ReWS₄ in P-6m2, under 1 GPa pressure; HSE06; magnetic moment: 0.2 μB per atom
TiCo2PtSi4 in Pm, -3% uniaxial strain along [100], other dimensions held; PET-OMat-S (machine-learned potential); ΔE vs. the undeformed cell: 10.94 meV per atom; σ_uniaxial (tensile > 0): -8.860 GPa